Calculated properties

Within harmonic transition-state theory on rev-vdW-DF2, the reaction C2* → 2 C* on Si-terminated hexagonal MoSi2(10-11) (remark: this method missed its lab check on barriers; the surface itself rearranges; a lower path, on which other bonds change too, may exist) is found to have a log10 of the rate constant of the forward reaction in s⁻¹ at 200 °C of -8.7, a log10 of the rate constant of the forward reaction in s⁻¹ at 300 °C of -4.7, a log10 of the rate constant of the forward reaction in s⁻¹ at 400 °C of -2.0 and a log10 of the reverse reaction rate per site in s⁻¹ at unit coverages and 300 °C of -10.1. Within harmonic transition-state theory on RPBE//rev-vdW-DF2, the reaction TiBr2* → TiBr* + Br* on Si-terminated TiSi(210) (axes b < c < a) (remark: the saddle has no imaginary mode on a rigid slab) is found to have a log10 of the rate constant of the forward reaction in s⁻¹ at 200 °C of 2.8, a log10 of the rate constant of the forward reaction in s⁻¹ at 300 °C of 4.6, a log10 of the rate constant of the forward reaction in s⁻¹ at 400 °C of 5.8 and a log10 of the reverse reaction rate per site in s⁻¹ at unit coverages and 300 °C of 12.5. Within harmonic transition-state theory on RPBE//rev-vdW-DF2, the reaction CH₃C(CH)CHC(CH₃)CH₂O* + O* → CH₃C(C)CHC(CH₃)CH₂O* + OH* on the Ru(0001) surface is found to have a log10 of the forward reaction rate per site in s⁻¹ at unit coverages and 200 °C of -0.7, a log10 of the forward reaction rate per site in s⁻¹ at unit coverages and 300 °C of 1.8, a log10 of the forward reaction rate per site in s⁻¹ at unit coverages and 400 °C of 3.6 and a log10 of the reverse reaction rate per site in s⁻¹ at unit coverages and 300 °C of 3.9. the reaction Al(hfac)* → Al* + hfac* on Rh(111) (hfac: hexafluoroacetylacetonate) was studied in harmonic transition-state theory on r2SCAN+rVV10//rev-vdW-DF2 (remark: the same calculation in rev-vdW-DF2 missed its lab check on barriers; the slab's lower magnetic state isn't used), where its log10 of the rate constant of the forward reaction in s⁻¹ at 200 °C equals -3.7, its log10 of the rate constant of the forward reaction in s⁻¹ at 300 °C equals -0.8, its log10 of the rate constant of the forward reaction in s⁻¹ at 400 °C equals 1.3 and its log10 of the reverse reaction rate per site in s⁻¹ at unit coverages and 300 °C equals 9.8.